Computed values

With PBEsol, we obtain for hexagonal LaH3O3 in P63/m a volume of 10 Å³ per atom.
Calculations on orthorhombic Cs1 H4 Pd2 Rb3 in Amm2 with LDA yield a volume of 22 Å³ per atom.
With CHGNet 0.3.0 (machine-learned potential), we obtain for orthorhombic Fe2 O6 Sr1 Zr1 in Pmn21 (remark: not the ground state) a volume of 12 Å³ per atom.
Calculations on tetragonal Co2 Ni2 Ti1 Zn2 Zr1 in P-4m2 with PBEsol yield a volume of 13 Å³ per atom.
Calculations on tetragonal Cu1 Ta1 Ti1 in P4/nmm with MACE-MPA-0 (machine-learned potential) yield a volume of 16 Å³ per atom.
With r2SCAN+rVV10, we obtain for orthorhombic Ge1 Si2 Ti2 V1 in Cmmm a volume of 14 Å³ per atom.
Calculations on monoclinic Cs1 Cu3 S1 Se1 in Cm with PBEsol yield a volume of 28 Å³ per atom.
Calculations on monoclinic Pt4 S2 Se3 Te3 in Cm with r2SCAN+D3(BJ) yield a volume of 22 Å³ per atom.
Calculations on Zr2NiGe2 in C2/m with PBEsol yield a volume of 16 Å³ per atom.
Calculations on monoclinic Ba1 Cu2 In1 S3 Se1 in Cm with PBEsol yield a volume of 22 Å³ per atom.
Calculations on cubic Os1 V1 in Pm-3m with PBEsol yield a volume of 13 Å³ per atom.
Calculations on YScGa2O6 in P-3 with HSE06 yield a volume of 12 Å³ per atom.
Calculations on orthorhombic Au8 Hf2 Zn1 in Immm with PET-OMat-S (machine-learned potential) yield a volume of 18 Å³ per atom.
Calculations on monoclinic Cd8 Hg2 S1 Se6 Te3 in Pm with Stillinger-Weber (force field) yield a volume of 29 Å³ per atom.
With r2SCAN+D3(BJ), we obtain for monoclinic Hf1 S3 Te1 Zr1 in Cm a volume of 25 Å³ per atom.
Calculations on tetragonal Ag1 In2 P1 Te2 in I-4m2 with r²SCAN yield a volume of 31 Å³ per atom.